DFT results

| Crystal | Space group | System | experiment | Theory | Magnetic moment [μB per atom] |
|---|---|---|---|---|---|
| alpha-NaMnO₂ | C2/m | - | - | PBE | 0.00 |
| monoclinic Y₃TiO₆ | Cm | - | - | PBE | 0.09 |
| stannite Cu₂CoSiS₄ | - | at 10 GPa | - | PBEsol | 0.00 |
| cubic Mn₃SnC | Pm3̄m | under biaxial strain of -2.4% in the (111) plane | unstrained Mn3SnC (perovskite, Pm-3m): saturation moment per atom 0.42 μB (ferromagnetic, per Mn atom) | PBEsol | 0.58 |
| CrNbTe4 | Cmmm | - | - | r2SCAN | 0.52 |
| hexagonal Mn₂BiCl | P6̄m2 | - | - | PBE+rVV10L | 0.00 |
| Fe3SnGe | R3m | -2.25% biaxial strain in the (0001) plane | - | r2SCAN | 1.36 |
| orthorhombic V₂Se₅ | Pmmn | - | - | PBE | 0.12 |
| trigonal Re₂S₂SeTe | P3m1 | - | - | PBE+D3(BJ) | 0.08 |
| MgNiCr4O8 | F-43m | +3.6% biaxial strain in the (111) plane, other dimensions held | - | PBE | 0.95 |
| tetragonal CsRbMnCl₄ | I4mm | magnetic moments reversed on every other (110) plane | - | r2SCAN | 0.00 |
| L12 MnPd3 | Pm-3m | - | - | PW91 | 1.14 |